Computed values

According to DFT-r2SCAN, GaV₈C₄ (space group P1̄, no. 2) has a unit-cell parameter a of 2.862 angstrom, a lattice parameter b of 7.014 angstrom and a unit-cell edge length c of 7.565 angstrom.

According to DFT-HSE06, ZrKF₅ (space group Immm, no. 71) has a unit-cell parameter a of 4.184 angstrom, a lattice parameter b of 7.550 angstrom, a unit-cell edge length c of 9.149 angstrom, a volumetric mass density of 2.589 g/cc, a mean nearest-neighbour distance of 2.082 angstrom and a minimum atomic pair distance r_min of 1.966 angstrom.

According to DFT-r2SCAN, gold incorporated on the zinc sublattice (Au_Zn) in ordered CaMg₀.₅Zn₀.₅Bi₂ (space group C2, no. 5) (1 of 4 replaced) has a unit-cell parameter a of 6.340 angstrom, a lattice parameter b of 6.339 angstrom, a unit-cell edge length c of 11.85 angstrom, a ⟨d_NN⟩ (dopant site, 8-fold coordination) of 3.007 angstrom and a lattice volume change on a per-atom basis of -0.394 %.

According to DFT-r2SCAN, rhenium incorporated on the molybdenum sublattice (Re_Mo) (next to 2 Mo and 6 Ta) in Mo₂Ta (space group P3̄m1, no. 164) (1 of 24 replaced) has a unit-cell parameter a of 4.511 angstrom, a unit-cell edge length c of 5.541 angstrom, a ⟨d_NN⟩ (dopant site, 8-fold coordination) of 2.756 angstrom and a lattice volume change on a per-atom basis of -0.180 %.